Calculated properties

[DFT-HSE06] Ta₂VMo₃ (101) surface (P4/mmm, #123), 9.0 Å film (remark: doubtful: it includes the strain energy of another functional's geometry): surface energy γ = 3.28 J m-2
[DFT-HSE06] AlPSSe₃ (P1, #1), neutral Se(S), 36-atom cell: average outward displacement of the defect's nearest neighbors = 0.056 Å, maximum host-atom displacement Δr_max = 0.076 Å